DFT results

gas-phase dissociative electron attachment e⁻ + 4-MeC6H4NH2 → C7H7 (SMILES Cc1cc[c]cc1) + NH2⁻, parent molecule: 4-methylaniline by PBE0-D3(BJ)//ωB97X-D3(BJ) (remark: not checked against measurements) → thermodynamic threshold energy at 0 K 3.88 eV
TaSi2 [P6222], Si randomly substituted for Ta, 5.8 per 100 lattice sites, or 17% of the Ta sites by r²SCAN on PBEsol geometries (remark: many defects may have changed form on relaxing) → g(EF), electronic density of states per atom at the Fermi level 0.29 states/(eV atom)
interstitial O in amorphous InGaZnO4 of low density (5.53 g/cm³), at a site where it rests at charge 0 as a peroxide ion, with O bonded to Ga at 1.91 Å, Zn at 2.02 Å, and O bonded to Zn at 1.90 Å, In at 2.20 Å by HSE06 (relaxed in HSE06) (remark: a learned potential made the glass; not checked against measurements, and a related check on crystals missed; the RPA puts such levels lower in energy; one site in one model) → (0/−2) defect level below the bottom of the conduction band 1.25 eV
Fe [Im-3m], in tension along [111], other stresses relaxed by r²SCAN (remark: the same calculation in PBEsol missed its lab check; functionals differ widely for this metal; in PBEsol an instability sets in before the peak) → ideal tensile strength (first maximum of the true stress) 24.9 GPa
clean (110) facet of W, reaction Ru(tmm)(CO)3 → C7H5O3Ru* + H* (by C-H scission; Ru(tmm)(CO)3 = tricarbonyl(trimethylenemethane)ruthenium) at a full inhibitor layer of ethanol (bound by EtOH → C2H5O* + ½ H2; 6.7 per nm²), 1.48 nm² cell, gas at 10 Pa by transition-state theory on r²SCAN+rVV10 (remark: not checked against measurements; from a constrained structure, not a true saddle; the inhibitors move aside, over an unknown barrier; the top may be a constrained point on the way into the layer; with estimated vibrations) → Arrhenius parameter Ea for the rate constant from the adsorbed state at 250 °C 3.51 eV, log10 of the pre-exponential factor for the reaction from the adsorbed state in s⁻¹ at 250 °C 9.8, log10 of the first-order rate constant for reaction of the adsorbed species, in s⁻¹, at 250 °C -23.9, log10 of the rate constant of the reverse reaction in s⁻¹ at 250 °C -6.2, lg of the reactive collision probability at the surface at 250 °C -38.6
clean (0001) facet of Ru, reaction SiH(NMe2)3 → Si(NMe2)3* + H* (SiH(NMe2)3 = tris(dimethylamino)silane) at a full inhibitor layer of (dimethylamino)trimethylsilane (bound by SiMe3(NMe2) → SiC5H14N* + ½ H2; 1.9 per nm²), 1.57 nm² cell, gas at 10 Pa by transition-state theory on optB88-vdW//r²SCAN+rVV10 (remark: not checked against measurements; from a constrained structure, not a true saddle; the inhibitors move aside, over an unknown barrier; the top may be a constrained point on the way into the layer; with estimated vibrations) → log10 of the net rate per site in s⁻¹ at 150 °C, for this reaction in the absence of competing ones -1.3, log10 of the net rate per site in s⁻¹ at 250 °C, for this reaction in the absence of competing ones -1.5, log10 of the net rate per site in s⁻¹ at 350 °C, for this reaction in the absence of competing ones -1.7
HfO2 [Pca21], H-O pair (H_i–O_i), charge +1, at a 3-fold site of O, C1 symmetry, local vibrational mode: the 3rd highest of 4, a bend or wag of H across its bond to O by r²SCAN (remark: the structure may be metastable in r2SCAN) → harmonic isotopic shift on replacing ¹⁶O with ¹⁸O at a site 0.97 Å from the defect's H -2.9 cm^-1
tricarbonyl(1,3-cyclohexadiene)ruthenium adsorbed on Co(0001), with a full layer of H in fcc hollows, coverage 1.19 per nm², intact by r²SCAN+rVV10 (remark: not checked against measurements) → E_ads (negative for stable adsorption) -0.65 eV
single Rh_ad on Si(111) with all top-layer Si atoms singly H-terminated, including any reaction with the surface by HSE06+D3(BJ)//r²SCAN+rVV10 (remark: the same calculation in r2SCAN+rVV10 missed its lab check; it reacts with the surface, and a lower structure may well be missing) → atomic binding energy to the surface, referenced to the atom in vacuum (positive if bound) 4.05 eV
bare NiAl(110), C atom (in C5O5W; bonded to O and W; one of 4 alike) of reacted W(CO)6 (split into C5O5W (on Al and Ni) and CO (on Ni)), coverage 1.08 per nm² by PBEsol ΔSCF on r²SCAN+rVV10 geometries (remark: its lab check passed, but had no case like this; other products may be lower) → binding energy Eb of the carbon 1s level with respect to the Fermi energy after calibration to one experimental line 286.05 eV
a vacancy of Te beside a vacancy of Te in the same plane in free-standing monolayer GaTe by HSE06 (remark: such values missed their lab check) → (−1/−2) defect level above the top of the valence band 1.96 eV, (−1/−2) defect level below the bottom of the conduction band 0.21 eV, (-1/-2) transition level referenced to vacuum -3.77 eV
gaseous GaH3(SMe2), name: (dimethyl sulfide)trihydridogallium by PBE0-D3(BJ)//ωB97X-D3(BJ) (remark: not checked against measurements; the ion is at best metastable) → VDE (fragmented anion, loosely held together) 1.20 eV
amorphous SiO2 with 4.1 OH per nm², reaction Ru(chd)(CO)3 → Ru(chd)(CO)2* + CO (Ru(chd)(CO)3 = tricarbonyl(1,3-cyclohexadiene)ruthenium) at a full inhibitor layer of butylphosphonic acid (bound by BuPO3H2 + OH* → PC4H10O3* + H2O; 3.4 per nm²), less one molecule per cell,, 1.45 nm² cell, gas at 10 Pa by transition-state theory on r²SCAN+rVV10 (remark: not checked against measurements; from a constrained structure, not a true saddle; one patch of a glass that a learned potential made; the slab has a lower form; with estimated vibrations) → log10 of the pre-exponential factor for the reaction from the adsorbed state in s⁻¹ at 250 °C 13.9, log10 of the first-order rate constant for reaction of the adsorbed species, in s⁻¹, at 250 °C -7.3
clean (111) facet of Cu, methoxo(methyl)bis(methylcyclopentadienyl)hafnium adsorbed on a full inhibitor layer of 3-hexyne (bound by hexyne → C6H9* + ½ H2; 2.7 per nm²), less one molecule per cell,, 1.48 nm² cell by transition-state theory on rev-vdW-DF2//r²SCAN+rVV10 (remark: not checked against measurements; with estimated vibrations) → activation energy of non-dissociative desorption at 250 °C (Arrhenius) 0.73 eV, log10 of the molecular desorption rate constant in s⁻¹ at 150 °C 10.1, log10 of the molecular desorption rate constant in s⁻¹ at 250 °C 11.8, log10 of the molecular desorption rate constant in s⁻¹ at 350 °C 12.9
Pd3Ga7 [Im-3m], r2SCAN structure by GGA-PBEsol → ρ₀ × λ, isotropic constant electron mean free path 17.3 ×10⁻¹⁶ Ω m²
H-terminated Ge(110) except at the reaction site, reaction GeH4(g) → GeH3* + H* (dissociative adsorption) at two bonded surface atoms (bare Ge and bare Ge), 1.36 nm² cell by RPBE//r²SCAN+rVV10 (remark: r2SCAN+rVV10 missed its lab check on barriers) → barrier height referenced to the adsorbed state 0.87 eV, energy of the transition state above the separated reactants 1.04 eV, reverse barrier 1.94 eV, ΔE‡_overall, largest rise from any state to a subsequent one 1.04 eV
monoclinic ZrO2 [P21/c], N interstitial (N_i), charge -2, spin 1/2, about C1 symmetry, nucleus: Zr with 7 O at 2.08 to 2.40 Å and 1 N at 2.12 Å, 2.12 Å from the atom with the most spin by HSE06 (remark: this charge is never the stable one; the isotropic part is numerically unsure by about 3 MHz; the isotropic part lacks core polarization) → isotropic component of the ⁹¹Zr hyperfine tensor 13.1 MHz
aqueous cleavage of the Hf-O bond of Hf(OH)3-OZr(OH)3 (a cluster model of doped or mixed HfO2) by H2O2 (keeping its O-O bond), 3 further explicit waters, etchant at 1 mol/L, a path on which the metal first binds the new group by ωB97M-V/SMD//B3LYP-D4 (remark: this method missed its lab check; the metal has fewer neighbors than in many solids, so may react far more easily than its film; the metal may hold too few waters; ωB97M-V's barriers on metals are below measured ones; forms with a further bridge, which can be much lower, were left out) → Δ‡G at 25 °C (greatest increase from the reactants or any preceding local minimum) 57.1 kJ/mol, decadic logarithm of the Eyring–Polanyi rate per bond in s⁻¹ at 25 °C with etchant at 1 mol dm⁻³ 2.8
P + K system (two neutral atoms in free space), lowest electronic state found, relative to the separate atoms by scalar-relativistic CCSD(T) (remark: not checked against measurements) → interatomic potential energy U(r) at r = 1.2 Å 35.17 eV, interatomic potential energy U(r) at r = 1.3 Å 23.23 eV, interatomic potential energy U(r) at r = 1.4 Å 15.65 eV, interatomic potential energy U(r) at r = 1.5 Å 10.77 eV, interatomic potential energy U(r) at r = 1.6 Å 7.577 eV, interatomic potential energy U(r) at r = 1.8 Å 3.927 eV
SiO2/4H-SiC (polar faces), O atom (bonded to 1 H at 0.96 Å and 1 Si at 1.60 Å with an angle of 120°; 3.9 Å from the defect's centre; 3.4 Å into the amorphous SiO2 from the interface at the Si face (0001) of 4H-SiC) at interstitial H (charge -1; 4.7 Å into the amorphous SiO2 from the interface at the C face (000-1) of 4H-SiC) in a stack by r²SCAN ΔSCF on HSE06 geometries (remark: atoms' shifts narrowly missed their lab check; one small model of the interface) → defect-induced shift in the O 1s binding energy of the same atom -0.58 eV
a-Al2O3 with an areal fluorine density of 7.2×10¹⁴ cm⁻², reaction Al* + F* + SiCl4(g) → AlCl* + SiFCl3(g) at a top Al atom (originally bonded to 2 O and 2 F), 1.11 nm² cell by RPBE//r²SCAN+rVV10 (remark: not checked against measurements; one patch of a glass that a learned potential made; the surface is metastable, as it has a lower form) → reaction energy of the ligand's uptake -0.17 eV
P42/nmc ZrO2 containing 3.12 cation% Gd, 3.12 cation% Sc and compensating vacancies on 1.56% of O sites, stress-free, one quasi-random Zr30GdScO63 cell by r²SCAN+rVV10 → average Bader charge of Gd 2.22 e, average Bader charge of Zr 2.69 e, average Bader charge of Sc 2.12 e, average Bader charge of O -1.35 e
gas-phase reaction CoCp(C2Me2)(CO) → CoCp(C2Me2) + CO, C2Me2: 2-butyne by a collision-limit estimate on ωB97M-V//PBE0-D3(BJ) (remark: not checked against measurements; unsure, as CCSD(T) disagrees; a ground state's spin is unsure; at the collision or kT/h limit) → log₁₀ of the upper-bound high-pressure-limit rate coefficient in s⁻¹ at 300 °C 13.1, log₁₀ of the upper-bound high-pressure-limit rate coefficient in s⁻¹ at 400 °C 13.1
H_i defect in amorphous Ga-Zn oxide, cation ratio Ga:Zn = 5:1, 174-atom sample no. 1 by HSE06 + transition-state theory with r²SCAN prefactors (remark: a learned potential made the glass; the activation energy is too high, to judge by measurements) → log₁₀(D / cm² s⁻¹) at 100 °C for EF = E_CBM, including trapping at q = -1 -19.9, log₁₀(D / cm² s⁻¹) at 200 °C for EF = E_CBM, including trapping at q = -1 -16.1, log₁₀(D / cm² s⁻¹) at 300 °C for EF = E_CBM, including trapping at q = -1 -13.5, log₁₀(D / cm² s⁻¹) at 400 °C for EF = E_CBM, including trapping at q = -1 -11.7
hcp Cs by RPBE → unit cell dimension a 5.725 Å, c-axis length 9.318 Å
3C-SiC, Cd replacing C (CdC), charge +1, 3 unpaired electrons, no free-carrier scattering, 1e20 defects/cm³ by PBEsol (partly with r²SCAN force constants) + T-matrix and Boltzmann transport (remark: the same calculation in r2SCAN missed its lab check on dopants that give free carriers; the defect's scattering is probably a little low; leaves out scattering by the defect's spin or reorientation; may not be converged in the phonon mesh; from a small supercell, whose images affect the defect strongly) → lattice thermal conductivity at 300 K with defect scattering from force-constant changes only 210 W/mK
formation of 2 OH* from H2O* and O* on the Al/Rh-terminated (110) facet of RhAl by rev-vdW-DF2 (remark: not checked against measurements) → reaction energy relative to isolated adsorbed species, without coadsorbate interactions -0.27 eV
uncovered (111) face of rhodium, Cl atom (bonded to 3 Rh of the surface) of the adsorbed product of the step TiCl4 → TiCl3* + Cl*, coverage 1.01 per nm² by RPBE ΔSCF on r²SCAN+rVV10 geometries (remark: not checked against measurements; the product may have lower forms) → Cl 2p3/2 binding energy plus the adsorbate-free surface's work function minus the 2p3/2 binding energy of Cl bonded to Ti in gaseous TiCl4 -2.33 eV
amorphous Ga-Zn oxide (Ga:Zn = 1:2), O atom (bonded to 1 Ga and 3 Zn; 2.83 Å from the defect) at an O vacancy holding one H (charge -1; as H on metal; the missing O was bonded to 1 Ga and 3 Zn; nearest metals Zn at 1.5 Å, Zn at 1.6 Å, Zn at 1.8 Å, Zn at 2.0 Å and Zn at 3.3 Å) by r²SCAN (remark: not checked against measurements; a learned potential made the glass; metals trap two of the electrons, and in HSE06 such forms are almost never as stable as charge +1; without the cell's charged background, about 0.2 eV higher per unit of positive charge; with the core hole its sign may differ) → initial-state ΔBE(O 1s) vs. the O mean in the defect-free film 0.26 eV, initial-state O 1s core-level binding energy shift relative to the same atom in the defect-free structure 0.16 eV
the gas-phase dissociative electron attachment e⁻ + SnMe(OMe)3 → Sn(OMe)3⁻ + CH3 by r²SCAN-D4//ωB97X-D3(BJ) (remark: not checked against measurements) → thermodynamic threshold energy at 0 K -0.43 eV
gaseous Rh(O)H⁻, doublet, anion of: hydridooxorhodium by B2GP-PLYP-D3(BJ)//ωB97X-D3(BJ) (remark: a ground state's spin is unsure) → electronic spin-state splitting E_quartet − E_doublet 0.28 eV
amorphous oxide with a metal composition of In:Ga:Zn = 4:1:1, O atom (of a hydroxyl; neighbours In at 2.18 Å (which has 6 O), In at 2.21 Å (6 O); H at 0.980 Å; 0.98 Å from the defect) at interstitial H (charge -1; as a hydroxyl; nearest metals In at 2.3 Å, Zn at 2.4 Å, In at 2.6 Å, In at 2.7 Å and In at 3.4 Å) by r²SCAN (remark: not checked against measurements; a learned potential made the glass; it may ionize in a larger cell; metals trap two of the electrons, and in HSE06 such forms are almost never as stable as charge +1; includes a lasting rearrangement of the glass; without the cell's charged background, about 0.2 eV higher per unit of positive charge; with the core hole its sign may differ) → initial-state ΔBE(O 1s) vs. the O mean in the defect-free film 0.69 eV, initial-state O 1s core-level binding energy shift relative to the same atom in the defect-free structure 0.26 eV